(100)-oriented Si slab with a 2×1 reconstruction and every dimer atom singly terminated by H, one impact of a neutral 25 eV H atom, at the instant of maximum force on the projectile, normal incidence onto a 0 K slab, aimed 0.1 Å from the highest Si, flight line 0.58 Å from H (1.4 Å above the top) and 0.10 Å from Si (at the top)
functional: r2SCAN+rVV10 on r2SCAN geometries
remark: not checked against measurements; the pseudopotentials make the closest collision's repulsion too low; one trajectory, not a mean
relative potential energy (reference: substrate at rest, projectile far from the surface): 20.71 eV

amorphous Al₂O₃ bearing F, in a rearranged configuration, one impact of a neutral 15 eV Ar atom, normal incidence, impact parameter 1.32 Å to F (0.7 Å above the top) and 1.45 Å to Al (0.5 Å below the top), slab at 0 K, at the instant of peak force on the projectile
functional: r2SCAN+rVV10 on r2SCAN geometries
remark: not checked against measurements; one trajectory, not a mean; a learned potential made the glass
relative potential energy (reference: substrate at rest, projectile far from the surface): 5.27 eV

α-cristobalite SiO₂(101) slab with 4.9 OCH₃ per nm² on its surface, one impact of a neutral 25 eV Ar atom, incident along the normal, on a line that passes 2.00 Å from H 1.9 Å above the top and 1.51 Å from H 0.6 Å above the top, slab at 0 K, at the moment of the greatest force on the projectile
functional: r²SCAN
remark: not checked against measurements; one trajectory, not a mean
relative potential energy (reference: substrate at rest, projectile far from the surface): 12.81 eV

monolayer of WSe2, one impact of a neutral 25 eV Xe atom, incident along the normal, on a line that passes 0.51 Å from Se at the top and 1.48 Å from W 1.7 Å below the top, slab at 0 K, at the moment of the greatest force on the projectile
functional: PBEsol on r2SCAN geometries
remark: not checked against measurements; one trajectory, not a mean
relative potential energy (reference: substrate at rest, projectile far from the surface): 10.30 eV